NiPSe3 (nickel phosphorus triselenide) (R-3), sheet, 2 layers by r²SCAN+D3(BJ) (remark: not the ground state) -> magnetization M 0.40 Bohr magnetons per atom
Co2SnZr2 (Cmmm), (100)-oriented surface, 3.9 Å film by HSE06 -> density of electronic states g(E) within roughly 0.2 eV on either side of the Fermi level 0.537 states/eV per atom
GeO7Sc2Si (Imma) by r²SCAN (remark: doubtful) -> electron effective mass 2.80 m_0
Ba2LaO6Ta (C2/m) by MACE-MPA-0+D3(BJ) (machine-learned potential) -> volume 16.3 A^3/atom
Fe2CoSn (F-43m), neutral Co-on-Sn antisite, 32-atom cell, from the pure elements by PBEsol -> defect formation energy 0.27 eV
LiSSeTl (C2), sulfur-site chlorine, 1 in 10 by HSE06 (remark: doubtful: the cell may not be fully relaxed) -> computed widest DOS gap near the Fermi level EF 1.668 eV
GaO (gallium(II) oxide) (Immm), (100)-oriented surface, 9.8 Å film by HSE06 -> valence band maximum below the vacuum level 5.19 eV
fluorite-type PtSn2 (Fm-3m), (311) surface, 5.8 Å film by r²SCAN -> computed band gap 0.00 eV
delafossite CuLaO2 (R-3m), copper-site molybdenum, 1 in 8 by r²SCAN -> substitutional energy 2.43 eV
HgGa2S2Se2 (C2), neutral Li interstitial, 35-atom cell by r²SCAN -> largest displacement magnitude among host-lattice atoms 0.181 Å
IrRh3 (I4/mmm), (100) surface, 7.6 Å film by PBEsol -> vacuum work function 5.36 eV
tetragonal cerium dicarbide (I4/mmm), (110)-oriented surface, 15.7 Å film by MS1 (remark: doubtful: it includes the strain energy of another functional's geometry) -> surface energy σ 0.71 J/m^2
hexagonal yttrium indate (P6_3cm), oxygen-site phosphorus (site 3 of 4), 1 in 18 by LDA (remark: doubtful: it includes the strain energy of another functional's geometry) -> substitutional energy 7.77 eV
Ga2In3P4Sb (R3m), (11-20)-oriented surface, 8.2 Å film by r²SCAN -> E_vac − E_CBM 3.86 eV
Al4CrRu5 (P4/mmm), (110)-oriented surface, 6.3 Å film by SevenNet-l3i5 (machine-learned potential) -> surface energy σ 2.37 J/m^2
Li2MgO4Ru (P2/m), neutral lithium-on-ruthenium antisite, 32-atom cell by r²SCAN -> total spin magnetic moment of the cell 9 μ_B, largest local magnetic moment (spin contribution) 1.753 μ_B